When tetragonal ordered ZnSn0.5Si0.5As2 in I-4 is calculated with r2SCAN meta-GGA, the lattice thermal conductivity along a at 300 K by the Boltzmann equation in r2SCAN is 15.11 W/(m K), the lattice thermal conductivity along b at 300 K by the Boltzmann equation in r2SCAN is 15.11 W/(m K), the lattice thermal conductivity along c at 300 K by the Boltzmann equation in r2SCAN is 14.60 W/(m K), the free path beyond which half of the heat is carried at 300 K by the Boltzmann equation in r2SCAN is 213.1 nm, the mean lattice thermal conductivity with one isotope of each element at 300 K by the Boltzmann equation in r2SCAN is 15.43 W/(m K) and the share of the heat-carrying phonons' scattering that is by four-phonon collisions at 300 K by the Boltzmann equation in r2SCAN is 9.0 %.